triclinic SnHf2SiO8 (P-1, no. 2)
functional: SevenNet-l3i5 (machine-learned potential)
Hill shear modulus: 103.2 GPa
E_VRH: 265.5 GPa
highest Γ-point phonon frequency of the simulation cell: 787.1 cm^-1
energy relative to the composition-weighted average of SnSi3O8 and SnHf3O8 in their C2/m forms: 57.76 meV per atom
Poisson's ratio from the Hill-averaged bulk and shear moduli: 0.286
polycrystalline P-wave velocity: 6.697 km/s

monoclinic In3Ga5Al2As10 (Pm, no. 6)
functional: PET-OMat-S (machine-learned potential)
Hill shear modulus: 32.63 GPa
E_VRH: 82.09 GPa
highest Γ-point phonon frequency of the simulation cell: 349.9 cm^-1
energy relative to the composition-weighted average of In4AlAs5 and Ga4AlAs5 in their Cm forms: 11.01 meV per atom

monoclinic SnSiGe4N8 (Pm, no. 6)
functional: DFT-PBEsol
Hill shear modulus: 68.60 GPa
E_VRH: 176.8 GPa
highest Γ-point phonon frequency of the simulation cell: 925.0 cm^-1
energy relative to the composition-weighted average of SnGe2N4 and SiGe2N4 in their P21/m forms: 44.31 meV per atom
Poisson's ratio from the Hill-averaged bulk and shear moduli: 0.289
empirical Vickers hardness estimate: 10.36 GPa

monoclinic In4Ga2P3As3 (Cm, no. 8)
functional: PET-OMat-S+D3(BJ) (machine-learned potential)
Hill shear modulus: 30.86 GPa
E_VRH: 79.35 GPa
Poisson's ratio from the Hill-averaged bulk and shear moduli: 0.285
empirical Vickers hardness estimate: 4.661 GPa
polycrystalline P-wave velocity: 4.516 km/s
polycrystalline transverse sound velocity: 2.475 km/s

TaNbP2 (Pc)
functional: DFT (r2SCAN)
remark: doubtful
Hill shear modulus: 123.4 GPa
E_VRH: 308.3 GPa
Poisson's ratio from the Hill-averaged bulk and shear moduli: 0.249
polycrystalline P-wave velocity: 6.482 km/s
polycrystalline transverse sound velocity: 3.745 km/s
θD^el: 492.8 K

tetragonal AlSnN2Br (I-4m2, no. 119)
functional: DFT-PBEsol
Hill shear modulus: 62.55 GPa
E_VRH: 159.9 GPa
c11: 182.3 GPa
c12: 69.65 GPa
c13: 85.57 GPa

rhombohedral Cd3HgSTe3 (R3m, no. 160)
functional: Stillinger-Weber (force field)
Hill shear modulus: 21.23 GPa
E_VRH: 55.29 GPa
c11: 76.68 GPa
c12: 31.77 GPa
c13: 30.40 GPa
c33: 81.02 GPa

monoclinic Sc3In2N5 (C2/m, no. 12)
functional: DFT-PBE
Hill shear modulus: 110.9 GPa
E_VRH: 276.6 GPa

Sc2InGaO6 (R3)
functional: SevenNet-l3i5 (machine-learned potential)
Hill shear modulus: 69.23 GPa
E_VRH: 182.7 GPa
highest Γ-point phonon frequency of the simulation cell: 616.1 cm^-1
energy relative to the composition-weighted average of ScInO3 and ScGaO3 in their R32 forms: -0.055 meV per atom
Poisson's ratio from the Hill-averaged bulk and shear moduli: 0.319
polycrystalline P-wave velocity: 7.058 km/s

tetragonal SnGeTe2 (P4/mmm, no. 123)
functional: PET-MAD-S 1.6 (machine-learned potential)
Hill shear modulus: 25.17 GPa
E_VRH: 62.59 GPa
energy relative to the composition-weighted average of SnTe and GeTe in their Fm-3m forms: 31.78 meV per atom

orthorhombic InGaAlAs3 (Imm2, no. 44)
functional: DFT-PBE
Hill shear modulus: 33.94 GPa
E_VRH: 85.26 GPa

orthorhombic Bi2S2BrCl (Pmn2_1, no. 31)
functional: PET-MAD-S 1.6+D3(BJ) (machine-learned potential)
Hill shear modulus: 12.16 GPa
E_VRH: 31.17 GPa
highest Γ-point phonon frequency of the simulation cell: 298.1 cm^-1
energy relative to the composition-weighted average of BiSBr and BiSCl in their Pnma forms: 1.589 meV per atom
Poisson's ratio from the Hill-averaged bulk and shear moduli: 0.282

Ti2NbVGe8 (C222)
functional: SevenNet-l3i5 (machine-learned potential)
Hill shear modulus: 58.17 GPa
E_VRH: 149.4 GPa
highest Γ-point phonon frequency of the simulation cell: 324.1 cm^-1
energy relative to the composition-weighted average of TiVGe4 and TiNbGe4 in their F222 forms: -0.183 meV per atom
Poisson's ratio from the Hill-averaged bulk and shear moduli: 0.284
polycrystalline P-wave velocity: 5.199 km/s

triclinic In2Ga2PSb2As (P1, no. 1)
functional: PET-MAD-S 1.6+D3(BJ) (machine-learned potential)
Hill shear modulus: 30.12 GPa
E_VRH: 76.58 GPa
highest Γ-point phonon frequency of the simulation cell: 334.7 cm^-1
energy relative to the composition-weighted average of In2Ga2PAs3 and In2Ga2PSb3 in their C2 forms: 5.431 meV per atom
Poisson's ratio from the Hill-averaged bulk and shear moduli: 0.271
empirical Vickers hardness estimate: 4.548 GPa

monoclinic Ga5AlSbAs5 (P2, no. 3)
functional: MACE-MPA-0+D3(BJ) (machine-learned potential)
Hill shear modulus: 32.59 GPa
E_VRH: 84.51 GPa
highest Γ-point phonon frequency of the simulation cell: 347.0 cm^-1
energy relative to the composition-weighted average of Ga5AlSb6 and Ga5AlAs6 in their C222 forms: 9.914 meV per atom
Poisson's ratio from the Hill-averaged bulk and shear moduli: 0.296
empirical Vickers hardness estimate: 4.922 GPa

AuCu2AsSe4 (P-42m)
functional: PET-OMat-S (machine-learned potential)
Hill shear modulus: 10.64 GPa
E_VRH: 30.15 GPa
c11: 74.03 GPa
c12: 54.36 GPa
c13: 52.45 GPa
c33: 73.83 GPa